optB86b-vdW on r2SCAN geometries run on IrAl [Pm-3m], vacancy-mediated Pt diffusion, on the Ir sublattice, in a pair with one Ir vacancy (remark: not checked against measurements; an upper bound; activation energies built on it missed their lab check) finished: migration barrier (in all three dimensions) = 4.43 eV, top of the highest hop in which the guest moves (above the lowest guest-vacancy pair) = 3.36 eV
optB86b-vdW on r2SCAN geometries run on Ta₅N₆ [P6₃/mcm], diffusion of interstitial Si (remark: not checked against measurements; a lower path may be missing; may be a little too low, as the path may rely on the cell's periodic images) finished: migration barrier (within the (001) plane) = 3.45 eV, upper bound on the migration barrier (in all three dimensions) = 8.76 eV, solution energy at the highest saddle (against bulk Si) = 6.05 eV
PBEsol on r2SCAN geometries run on Ni₃Si (trinickel silicide) [Pm-3m], vacancy-mediated Sn diffusion, from substitutional Sn on the Ni sublattice plus an Ni vacancy, the most stable pair having Sn on an Si site (remark: not checked against measurements; an upper bound; activation energies built on it missed their lab check) finished: migration barrier (in all three dimensions) = 1.36 eV, top of the highest hop in which the guest moves (above the lowest guest-vacancy pair) = 0.62 eV
r²SCAN run on RuSi (ruthenium monosilicide) [Pm-3m], vacancy-mediated Be diffusion, on the Ru sublattice, in a pair with one Ru vacancy (remark: not checked against measurements; an upper bound; activation energies built on it missed their lab check) finished: migration barrier (in all three dimensions) = 3.38 eV, top of the highest hop in which the guest moves (above the lowest guest-vacancy pair) = 1.17 eV
RPBE run on diffusion of the pair of substitutional O and a vacancy on N sites along the Σ5 (310)[001] symmetric tilt grain boundary in rock-salt TiN (remark: not checked against measurements) finished: migration barrier (along [001]) = 2.89 eV, migration barrier (along [1-30]) = 2.44 eV, migration barrier in the easiest direction minus the bulk's = -0.57 eV, migration barrier in the easiest direction minus the bulk's, plus the segregation energy = -1.47 eV
RPBE run on WSi₂ (tungsten silicide) [I4/mmm], v_{W} (remark: the same calculation in r2SCAN missed its lab check on diffusion in compounds) finished: migration barrier (in the basal plane) = 5.68 eV, migration barrier (along c) = 7.08 eV
optB86b-vdW on r2SCAN geometries run on TaSi₂ (tantalum disilicide) [P6₂22], diffusion of interstitial In (remark: not checked against measurements) finished: migration barrier (along [001]) = 1.93 eV, migration barrier (in all three dimensions) = 2.21 eV, solution energy at the highest saddle (against bulk In) = 7.55 eV
r²SCAN run on zinc-blende ZnS, diffusion of the N_{S}-v_{S} complex, path: the lowest for long-range travel, charge +1 (remark: not checked against measurements) finished: migration barrier = 2.80 eV, migration volume (positive if pressure raises the barrier) = 4.2 Å³, slope of the migration barrier with tensile biaxial strain in the (001) plane (minimum over orientations) = -177 meV/%, slope of the migration barrier with tensile biaxial strain in the (001) plane (maximum over orientations) = 124 meV/%, slope of the migration barrier with tensile strain under uniaxial stress along [110] (minimum over orientations) = -91 meV/%, slope of the migration barrier with tensile strain under uniaxial stress along [110] (maximum over orientations) = 89 meV/%
GGA-PBEsol run on diffusion of the pair of substitutional S and a vacancy on Co sites along the coincidence interface of Si-terminated CoSi2(111) with Ta-terminated WC-type TaN(0001), 7:12 coincidence cell, rotation angle 10.9°, TaN strained by -2.2% and -2.2% (remark: the same calculation in r2SCAN missed its lab check; an idealized interface; the defect's lowest form includes an antisite, and might come apart; a path might leave an antisite behind; a lower path may exist) finished: migration barrier (along [-101]) = 3.39 eV, migration barrier (along [1-21]) = 3.39 eV, migration barrier in the easiest direction minus the bulk's = 1.05 eV, migration barrier in the easiest direction minus the bulk's, plus the segregation energy = -0.31 eV
HSE run on sinoite (disilicon dinitride oxide), diffusion of interstitial W, path: the lowest for long-range travel along one line, charge +2 (remark: a change of spin could lower the barrier; not checked against measurements) finished: migration barrier = 0.98 eV, migration volume (positive if pressure raises the barrier) = 3.5 Å³
RPBE on r2SCAN geometries run on MoSi₂ (moly disilicide) [I4/mmm], vacancy-mediated Cr diffusion, on the Mo sublattice, in a pair with one Mo vacancy (remark: not checked against measurements; an upper bound; activation energies built on it missed their lab check) finished: migration barrier (within the (001) plane) = 5.85 eV, upper bound on the migration barrier (in all three dimensions) = 7.64 eV, top of the highest hop in which the guest moves (above the lowest guest-vacancy pair) = 5.05 eV
optB86b-vdW on r2SCAN geometries run on Ti2AlN [P63/mmc], Hf migration by the vacancy mechanism, on Al's site, paired with a vacancy of Al (remark: not checked against measurements; an upper bound; activation energies built on it missed their lab check) finished: migration barrier (within the (001) plane) = 0.77 eV, top of the highest hop in which the guest moves (above the lowest guest-vacancy pair) = 0.49 eV